Computed values

crystal; case; functional; remark; electronic reaction energy [eV]; reaction free energy with each gas at 1 bar (200 °C) [eV]; reaction free energy with each gas at 1 bar (300 °C) [eV]; reaction free energy with each gas at 1 bar (400 °C) [eV]
reaction 1/2 [ScBr3]2(g) + 5/4 Si2H6(g) → ScSi(s) + 3/2 SiBr2(g) + 15/4 H2(g); -; optB88-vdW//rev-vdW-DF2; this method missed its lab check, putting depositions too far uphill; 3.18; 1.05; 0.66; 0.26
reaction 1/2 [Al(N(CH3)2)3]2(g) + 1/4 [CuCl]4(g) → Cu(s) + Al(N(CH3)2)2Cl(g) + CH3NCH2(g) + 1/2 H2(g); -; rev-vdW-DF2; this method missed its lab check, putting depositions too far uphill; 1.13; -0.45; -0.74; -1.03
reaction Zr(N(CH3)2)4(g) + Si2H6(g) → ZrSi2(s) + 4 CH3NCH2(g) + 5 H2(g); -; rev-vdW-DF2; this method missed its lab check, putting depositions too far uphill; 4.00; -0.95; -1.82; -2.70
the reaction CoCp(CO)2(g) + Si2H6(g) → CoSi2(s) + CpH(g) + 2 CO(g) + 5/2 H2(g); -; r2SCAN+rVV10//rev-vdW-DF2; this method missed its lab check, putting depositions too far uphill; -0.07; -2.19; -2.60; -3.00
conversion of Rh(CH2CHCH2)(CO)2(g) + 3 HCOOH(g) into elemental Rh(s) + 8 CO(g) + 11/2 H2(g); -; rev-vdW-DF2; this method missed its lab check, putting depositions too far uphill; 8.44; 0.87; -0.41; -1.68
reaction 2 Ti(N(CH3)2)2Cl2(g) + 4 SiH2I2(g) → TiSi2(s) + TiCl4(g) + 2 SiI4(g) + 4 CH3NCH2(g) + 6 H2(g); -; optB88-vdW//rev-vdW-DF2; this method missed its lab check, putting depositions too far uphill; 5.95; 1.28; 0.48; -0.33
balanced reaction W(CO)6(g) + 3 H2O2(g) ⟶ W(s) + 3 H2(g) + 6 CO2(g); -; RPBE//rev-vdW-DF2; this method missed its lab check, putting depositions too far uphill; -10.26; -13.34; -13.86; -14.39
reaction Mo((CH3)3CN)2(N(CH3)2)2(g) + 2 SiH3N(CH3)2(g) → MoSi2(s) + 2 CH3C(CH2)CH3(g) + 2 CH3NCH2(g) + 4 HCN(g) + 9 H2(g); -; optB88-vdW//rev-vdW-DF2; this method missed its lab check, putting depositions too far uphill; 10.37; -0.64; -2.53; -4.44
reaction 5 Ti(CH3)2Cp2(g) + 9 SiH2Cl2(g) → Ti5Si3(s) + 10 CpH(g) + 6 SiHCl3(g) + 10/3 CH3CH2CH3(g) + 8/3 H2(g); -; optB88-vdW//rev-vdW-DF2; this method missed its lab check, putting depositions too far uphill; 1.35; -3.71; -4.80; -5.85
reaction 1/2 [RuCl2(CO)3]2(g) + 7 AlH3(N(CH3)3)(g) → RuAl6(s) + AlHCl2(g) + 7 N(CH3)3(g) + 3 CO(g) + 10 H2(g); -; r2SCAN+rVV10//rev-vdW-DF2; this method missed its lab check, putting depositions too far uphill; -0.35; -9.14; -10.83; -12.53
reaction Hf(CH3)2Cp2(g) + SiHCl3(g) + 8 H2(g) → HfSi(s) + 9/2 C2H4(g) + 3 CH4(g) + 3 HCl(g); -; RPBE//rev-vdW-DF2; this method missed its lab check, putting depositions too far uphill; -1.19; -1.35; -1.58; -1.78
the reaction Co(Me-amd)2(g) + 4 H2O2(g) → Co(s) + 4 CO2(g) + 4 HCN(g) + 11 H2(g); Me-amd: N,N'-dimethylacetamidinate; optB88-vdW//rev-vdW-DF2; this method missed its lab check, putting depositions too far uphill; -4.07; -14.94; -16.68; -18.45
reaction Ti(N(CH3)2)3Cp(g) + 2 SiHCl3(g) → TiSi(s) + SiCl4(g) + 4 C2H4(g) + 3 HCN(g) + 2 H2(g) + 2 HCl(g); -; optB88-vdW//rev-vdW-DF2; this method missed its lab check, putting depositions too far uphill; 9.65; 2.39; 1.07; -0.23
reaction TaI5(g) + NH3(g) → TaN(s) + 3/2 H2(g) + 5/2 I2(g); -; optB88-vdW//rev-vdW-DF2; this method missed its lab check, putting depositions too far uphill; 1.70; 0.35; 0.14; -0.06
reaction Cu(hfac)(vtms)(g) + 11/6 [AlH(CH3)2]3(g) → CuAl2(s) + AlH2(hfac)(g) + 5/2 Al(CH3)3(g) + vtms(g) + 7/2 CH4(g); hfac: hexafluoroacetylacetonate, vtms: vinyltrimethylsilane, SiC5H12; RPBE//rev-vdW-DF2; this method missed its lab check, putting depositions too far uphill; -2.23; -5.54; -6.22; -6.88
reaction 1/2 [RuCl2(CO)3]2(g) + H2O(g) → Ru(s) + CO2(g) + 2 CO(g) + 2 HCl(g); -; RPBE//rev-vdW-DF2; this method missed its lab check, putting depositions too far uphill; 1.94; -0.67; -1.14; -1.61